Calculated properties

With RPBE//rev-vdW-DF2, we obtain for the reaction Ru(C6H6)(chd)* + O* → Ru(chd)* + cyclo[CH(O)CHCHCHCHCH]* on Ru(0001) precovered with 5.0 O per nm² (1.59 nm² cell, chd: 1,3-cyclohexadiene) (remark: only an estimate, as no saddle converged) an activation energy E<sub>a</sub> (reference: reactants adsorbed separately) of 1.48 eV.
Calculations on the etch step (*Si)2(*SiH)Si(NH2) + HCl(g) → (*Si)2SiCl(NH2) + *SiH2 (HCl breaking the Si-Si dimer bond) on Si(100)-(2×1), with one H on each dimer atom (1.18 nm² cell) with transition-state theory on HSE06-D3(BJ)//r2SCAN+rVV10 with a ωB97M-V cluster correction (remark: r2SCAN+rVV10 missed its lab check on barriers; a higher saddle may lie on the way; a proton is already shared or passed in the adsorbed state) yield a log10 of the rate constant in s⁻¹ for reaction from the adsorbed state at 25 °C of -10.9, a log10 of the rate constant in s⁻¹ for reaction from the adsorbed state at 250 °C of -0.4 and a log10 of the rate constant in s⁻¹ for reaction from the adsorbed state at 600 °C of 5.3.